Computed values

Formula & Space group & System & Theory & Remark & Result \\
\hline
Ti5NbCo4 & P4/mmm & (110) surface, 4.2 Å film & BEEF-vdW & - & E_vac − EF 4.2 eV \\
PoSe3 & No. 229 & - & PBEsol & doubtful: the k-mesh, or the interpolation on it, may be too coarse & mean density of states in a window of roughly ±0.4 eV centred on EF 0.428 states/eV per atom \\
Sn2S3Te & P3m1 & neutral Sn interstitial, 24-atom cell & r²SCAN-L & - & mean density of states in a window of roughly ±0.4 eV centred on EF 0.327 states/eV per atom \\
In5GaP2As4 & No. 156 & - & HSE12 & - & calculated max. energy gap near EF 0.738 eV; calculated energy separation between the highest filled and lowest empty states 0.738 eV \\